{"formula": "Cd₃NaCs₄F₁₂", "sg": "Im-3m", "xc": "r2SCAN", "nearest neighbours (Cd–F) [Å]": 2.14, "nearest neighbours (Na–F) [Å]": 2.33, "nearest neighbours (Cs–F) [Å]": 3.16}
{"formula": "Mg₇Sc₃", "sg": "C2/m", "xc": "r2SCAN", "nearest neighbours (Mg–Mg) [Å]": 3.04, "nearest neighbours (Sc–Mg) [Å]": 3.05}
{"formula": "Zn₄NbHf", "sg": "F-43m", "xc": "r2SCAN", "nearest neighbours (Zn–Zn) [Å]": 2.53, "nearest neighbours (Hf–Zn) [Å]": 2.98, "nearest neighbours (Nb–Zn) [Å]": 2.98}
{"formula": "CaMo₂O₁₁Se₂", "sg": "P-1", "xc": "r2SCAN+rVV10", "nearest neighbours (Se–O) [Å]": 1.66, "nearest neighbours (Mo–O) [Å]": 1.71, "nearest neighbours (Ca–O) [Å]": 2.35}
{"formula": "MgLiRbO₂", "sg": "C2/m", "xc": "r2SCAN", "nearest neighbours (Li–O) [Å]": 1.92, "nearest neighbours (Mg–O) [Å]": 1.97, "nearest neighbours (Rb–O) [Å]": 3.03}
{"formula": "CuSO4·H2O", "sg": "P-1", "xc": "r2SCAN+U", "nearest neighbours (H–O) [Å]": 0.98, "nearest neighbours (S–O) [Å]": 1.45, "nearest neighbours (Cu–O) [Å]": 1.95}
{"formula": "V₂SnSrO₈", "sg": "C2/c", "xc": "r2SCAN", "nearest neighbours (V–O) [Å]": 1.65, "nearest neighbours (Sn–O) [Å]": 2.02, "nearest neighbours (Sr–O) [Å]": 2.59}
{"formula": "GaAgCl₅", "sg": "C2/c", "xc": "r2SCAN+rVV10", "nearest neighbours (Ga–Cl) [Å]": 2.16, "nearest neighbours (Ag–Cl) [Å]": 2.42}
{"formula": "Ba5In4Sb6", "sg": "Pmmn", "xc": "r2SCAN+rVV10", "nearest neighbours (In–Sb) [Å]": 2.82, "nearest neighbours (Ba–In) [Å]": 3.42, "nearest neighbours (Ba–Sb) [Å]": 3.45}
{"formula": "Nd6Mg23C", "sg": "Fm-3m", "xc": "r2SCAN", "nearest neighbours (Nd–C) [Å]": 2.63, "nearest neighbours (Mg–Mg) [Å]": 2.94}
{"formula": "MgCa₂N", "sg": "R-3m", "xc": "r2SCAN", "nearest neighbours (Ca–N) [Å]": 2.39, "nearest neighbours (Mg–Mg) [Å]": 3.53}
{"formula": "InIrLa₃", "sg": "Cmmm", "xc": "r2SCAN", "nearest neighbours (La–Ir) [Å]": 2.75, "nearest neighbours (La–In) [Å]": 3.41}
{"formula": "AgYBaS₃", "sg": "C2/m", "xc": "r2SCAN+rVV10", "nearest neighbours (Ag–S) [Å]": 2.56, "nearest neighbours (Y–S) [Å]": 2.75, "nearest neighbours (Ba–S) [Å]": 3.06}
{"formula": "C14H9Fe2O7PS2", "sg": "P-1", "xc": "r2SCAN+rVV10", "nearest neighbours (H–C) [Å]": 1.08, "nearest neighbours (C–O) [Å]": 1.14, "nearest neighbours (C–C) [Å]": 1.39, "nearest neighbours (P–O) [Å]": 1.49, "nearest neighbours (Fe–C) [Å]": 1.76, "nearest neighbours (C–S) [Å]": 1.81}
{"formula": "Rh₇Ru", "sg": "Fm-3m", "xc": "r2SCAN", "nearest neighbours (Rh–Rh) [Å]": 2.68, "nearest neighbours (Ru–Rh) [Å]": 2.68}
{"formula": "PdNbTiHf", "sg": "P4mm", "xc": "r2SCAN", "nearest neighbours (Ti–Nb) [Å]": 2.79, "nearest neighbours (Ti–Pd) [Å]": 2.82, "nearest neighbours (Hf–Pd) [Å]": 2.85}
{"formula": "CuCm₂O₄", "sg": "I4/mmm", "xc": "r2SCAN", "nearest neighbours (Cu–O) [Å]": 1.96, "nearest neighbours (Cm–O) [Å]": 2.32}
{"formula": "CrSr₂F₆", "sg": "P4₂/mnm", "xc": "r2SCAN+U", "nearest neighbours (Cr–F) [Å]": 2.01, "nearest neighbours (Sr–F) [Å]": 2.36}
{"formula": "SnY₆Te₂Se₃", "sg": "C2/m", "xc": "r2SCAN+rVV10", "nearest neighbours (Y–Se) [Å]": 2.86, "nearest neighbours (Y–Sn) [Å]": 3.00, "nearest neighbours (Y–Te) [Å]": 3.10}
{"formula": "NbNi6Al", "sg": "P4/mmm", "xc": "r2SCAN", "nearest neighbours (Ni–Al) [Å]": 2.50, "nearest neighbours (Ni–Ni) [Å]": 2.50, "nearest neighbours (Nb–Ni) [Å]": 2.54}
{"formula": "Al₂PdTi", "sg": "P4/mmm", "xc": "r2SCAN", "nearest neighbours (Pd–Al) [Å]": 2.75, "nearest neighbours (Ti–Al) [Å]": 2.75}
{"formula": "HfZrFeRu", "sg": "F-43m", "xc": "r2SCAN", "nearest neighbours (Hf–Fe) [Å]": 2.78, "nearest neighbours (Hf–Ru) [Å]": 2.78, "nearest neighbours (Zr–Fe) [Å]": 2.78}
{"formula": "CdGe₂Br₆", "sg": "C2/m", "xc": "r2SCAN+rVV10", "nearest neighbours (Cd–Br) [Å]": 2.78, "nearest neighbours (Ge–Br) [Å]": 2.80}
{"formula": "UCa₂N₃", "sg": "Immm", "xc": "r2SCAN", "nearest neighbours (U–N) [Å]": 2.27, "nearest neighbours (Ca–N) [Å]": 2.43}
{"formula": "C12H8CdN2O3S2", "sg": "P-1", "xc": "r2SCAN+rVV10", "nearest neighbours (H–C) [Å]": 1.08, "nearest neighbours (N–C) [Å]": 1.32, "nearest neighbours (C–C) [Å]": 1.36, "nearest neighbours (O–S) [Å]": 1.46, "nearest neighbours (S–S) [Å]": 2.06, "nearest neighbours (Cd–O) [Å]": 2.28}
{"formula": "AlRhSc₄", "sg": "F-43m", "xc": "r2SCAN", "nearest neighbours (Sc–Rh) [Å]": 2.62, "nearest neighbours (Al–Al) [Å]": 2.86, "nearest neighbours (Sc–Al) [Å]": 3.03}
{"formula": "Al₂Y₄S", "sg": "C2/m", "xc": "r2SCAN", "nearest neighbours (Al–Al) [Å]": 2.68, "nearest neighbours (Y–S) [Å]": 2.70}
{"formula": "MnNi3", "sg": "Cmmm", "xc": "r2SCAN", "nearest neighbours (Mn–Ni) [Å]": 2.50, "nearest neighbours (Ni–Ni) [Å]": 2.50}
{"formula": "C₁₂H₈Br₂FeN₄", "sg": "Pnnm", "xc": "r2SCAN+rVV10", "nearest neighbours (C–H) [Å]": 1.08, "nearest neighbours (C–N) [Å]": 1.16, "nearest neighbours (C–C) [Å]": 1.38, "nearest neighbours (Fe–N) [Å]": 2.14, "nearest neighbours (Fe–Br) [Å]": 2.62}
{"formula": "PtPd₂Sc₃", "sg": "P4/mmm", "xc": "r2SCAN", "nearest neighbours (Sc–Pt) [Å]": 2.84, "nearest neighbours (Sc–Pd) [Å]": 2.85}
{"formula": "AgPu4O12", "sg": "P-1", "xc": "r2SCAN+U", "nearest neighbours (Pu–O) [Å]": 1.81, "nearest neighbours (Ag–O) [Å]": 2.00}
{"formula": "TcNaF₅", "sg": "C2/c", "xc": "r2SCAN", "nearest neighbours (Tc–F) [Å]": 1.91, "nearest neighbours (Na–F) [Å]": 2.21}